{"compound": "amorphous InGaZnO4 quenched at 270 K/ps", "system": "O atom (neighbours Ga at 1.96 Å (which has 4 O), Zn at 2.04 Å (4 O), Zn at 2.05 Å (4 O), In at 2.12 Å (5 O); 2.32 Å from the defect) at an O vacancy (charge +2; the missing O was bonded to 2 In and 1 Zn; nearest metals Zn at 2.0 Å, In at 2.5 Å, In at 2.6 Å, Zn at 2.8 Å and Zn at 3.0 Å)", "method": "r²SCAN with half a core hole", "remark": "such values missed their lab check; a learned potential made the glass; includes a lasting rearrangement of the glass", "O K-edge absorption onset shift relative to the same atom without the defect [eV]": -0.09, "ΔE_centroid (O K-edge XAS, relative to the same atom without the defect) [eV]": -0.39}
{"compound": "amorphous In-Zn oxide (In:Zn = 1:3)", "system": "O atom (of a hydroxyl; neighbours Zn at 1.98 Å (which has 4 O), Zn at 2.09 Å (4 O), Zn at 2.13 Å (5 O); H at 1.026 Å; 1.03 Å from the defect) at interstitial H (charge +1; as a hydroxyl; nearest metals Zn at 2.3 Å, Zn at 2.3 Å, Zn at 2.5 Å, Zn at 2.5 Å and In at 2.6 Å)", "method": "LAK with a full core hole on r²SCAN geometries", "remark": "such values missed their lab check; a learned potential made the glass", "O K-edge absorption onset shift relative to the same atom without the defect [eV]": 1.75, "ΔE_centroid (O K-edge XAS, relative to the same atom without the defect) [eV]": 1.03}